r2SCAN run on La2PdAl in P4/mmm finished: average volume of lanthanum atoms by Bader partitioning = 23.9 Å³, average volume of palladium atoms by Bader partitioning = 27.3 Å³, average volume of aluminum atoms by Bader partitioning = 29.8 Å³
r2SCAN run on hexagonal Zr₅Ti in P-62m, No. 189 finished: 4d orbital population per Zr atom (occupied states) = 3.1, Zr 4d-band center vs. EF (occupied states) = -1.56 eV, 3d orbital population per Ti atom (occupied states) = 2.7, Ti 3d-band center vs. EF (occupied states) = -1.22 eV
r2SCAN+rVV10 shifted to the HSE06 gap run on tetragonal AgMg₂InSe₄ in I-42m, No. 121 finished: ordinary refractive index at 589 nm = 2.59, real part of the refractive index for E ∥ c at 589 nm = 2.54
r2SCAN run on NpH3 in Cmc21 finished: elastic stiffness C44 = 32.4 GPa, elastic stiffness C55 = 31.5 GPa, elastic stiffness C66 = 60.7 GPa
HSE06 run on SrMg3SnN4 in I41/a finished: theoretical band gap Eg = 2.6 eV
r2SCAN+U run on La2MnFeO6 in C2/m finished: atomic volume = 12 Å³ per atom
r2SCAN run on A15 Nb₃Te finished: density of electronic states at εF = 0.51 per eV per atom
r2SCAN run on monoclinic Na₃LiU₂S₆ in C2/m, No. 12 finished: average volume of sodium atoms by Bader partitioning = 9.4 Å³, average volume of lithium atoms by Bader partitioning = 4.2 Å³, average volume of uranium atoms by Bader partitioning = 19.4 Å³, average volume of sulfur atoms by Bader partitioning = 33.2 Å³
r2SCAN run on Ca3Cu3Ga in C2/m finished: density of electronic states at εF = 0.59 per eV per atom
r2SCAN run on tetragonal Sc₃AgGa₂ in P4/mmm, No. 123 finished: real dielectric function ε1(633 nm) = -2.8, dielectric loss factor ε″ at 633 nm wavelength = 24
r2SCAN+rVV10 shifted to the HSE06 gap run on triclinic C₁₂H₁₀Cl₂CsN₂O₄ in P-1, No. 2 finished: theoretical onset energy in excess of the band gap Eg = 0.01 eV, direct-transition absorption onset at α = 10 × 10⁴ cm⁻¹ = 0.78 eV, direct contribution to the absorption coefficient at 589 nm = 0.059 per μm, ideal solar conversion efficiency of a 0.5 micron thick PV cell without phonon-assisted absorption = 17.0 %
r2SCAN+U run on monoclinic SrZnNpO₅ in C2/c, No. 15 finished: Np-site μ_spin magnitude (incl. SOC) = 0.95 Bohr magnetons